First-principles data

With SevenNet-0 (machine-learned potential), we obtain for a sodium-for-calcium substitution in calcium chloride CaCl2 (No. 136) (substituted fraction x = 1/8) a substitution energy of 3.01 eV.
Calculations on a scandium-for-niobium substitution in 1T-NbSe2 (x_Sc = 25%) with rev-vdW-DF2 yield a density of states within about 0.4 eV of the Fermi level of 0.470 states/eV per atom.
With hybrid DFT (HSE06), we obtain for the barium bismuth oxide BaBi2O6 (No. 162) a calculated widest gap near the Fermi level of 2.826 eV and a calculated gap between filled and empty levels of 2.826 eV. When it is measured, the optical gap is 2.6 eV (diffuse reflectance).
Calculations on Si substituting for Sn (site 5 of 5) in Sn5Ge8C (Cm) (1 in 15) with HSE12s yield a calculated gap between filled and empty levels of 0.000 eV.
With hybrid DFT (HSE06), we obtain for a gold-for-ruthenium substitution (4-fold site) in magnesium ruthenium arsenide MgRu6As4 (No. 187) (substituted fraction x = 1/18) a substitution energy of 0.80 eV.
With DFT (r2SCAN), we obtain for a (100)-oriented slab of intermetallic V5GaAl2 (approximately 9 Å in thickness, {110}-oriented in the parent tetragonal frame, zinc in place of the outermost aluminum) a calculated band gap of 0.00 eV.
Calculations on Ba4Ag3Al (Pmm2) with GAM yield a density of states within about 0.4 eV of the Fermi level of 0.918 states/eV per atom.
Calculations on the platinum palladium boride Pt2PdB (No. 63) with MACE-MPA-0 (machine-learned potential) (remark: without LO-TO splitting) yield a highest zone-center phonon frequency of 462 cm-1.
Calculations on the (11-20) facet of Sc4InGeC2 (No. 187) (6.6 Å thin film) with hybrid DFT (HSE06) yield a calculated band gap of 0.00 eV.
With hybrid DFT (HSE06), we obtain for the (010) facet of intermetallic MnFe2Ga (No. 71) (8.0 Å thin film) a density of states within about 0.2 eV of the Fermi level of 0.355 states/eV per atom, a spin polarisation near the Fermi level of -12.96 % and a largest spin moment on one atom of 4.115 μB.
Calculations on Al substituting for Mg (12-fold site) in Mg6ZnIn2 (P-62m) (1 in 18) with DFT (r2SCAN) yield a substitution energy of 0.25 eV.
Calculations on intermetallic Y3AuZn2Ga3 (No. 189) with MACE-MPA-0 (machine-learned potential) yield a formation energy of -0.60 eV/atom.